Computed values

Within rev-vdW-DF2, Sc in place of one Co atom 0.1 Å below the Co/Si-terminated CoSi(100) surface (Sc relaxes off the site) is found to have a height h of Sc above the top atoms of the bare surface of 0.73 Å, a Δr(Sc) relative to the lattice site of 0.80 Å, a nearest Sc–Si separation of 2.61 Å, a nearest Sc–Co separation of 2.84 Å, a net Bader charge of Sc of 1.34 e and a maximum host-atom displacement of 0.24 Å.